First-principles data

compound & space group & case & functional & remark & result \\
\hline
CuAu-ordered In$_{0.5}$Ga$_{0.5}$Sb & - & -0.8% uniaxial deformation along [100] & DFT-PBEsol & - & lattice constant c 6.356 Å; density 5.653 g/cm³; mean distance to the nearest neighbour 2.702 Å; shortest distance from Ga to its first shell of neighbours 2.669 Å; longest distance from Ga to its first shell of neighbours 2.674 Å; mean transverse strain 0.218 % \\
Ga$_2$NP & P$\bar{6}$m2 & - & PBE+D3(BJ) & doubtful & lattice constant c 6.842 Å \\
Pb5S2Se3 & R-3m & +0.5% uniaxial strain along [11-20] & DFT-PBE & - & lattice constant c 53.02 Å; density 7.685 g/cm³; mean distance to the nearest neighbour 3.056 Å; shortest distance from Pb to its first shell of neighbours 3.017 Å; longest distance from Pb to its first shell of neighbours 3.102 Å; mean transverse strain -0.152 % \\
Te$_2$MoO$_9$ & P4/mmm & - & DFT-PBEsol & doubtful & lattice constant c 11.39 Å \\